compound, space group, system, functional, remark, D(E) averaged from about 0.4 eV below to about 0.4 eV above EF [states/eV per atom]
GaAuNi2, P4/mmm, "Ge atom occupying a Ga lattice site, sublattice concentration 1/8", DFT-PBEsol, "doubtful: the average over energy may be far from the value at the Fermi level itself, and can even change the other way", 0.452